Calculated properties

According to r²SCAN, NiPd2 (#164) has a bulk modulus of 179 GPa.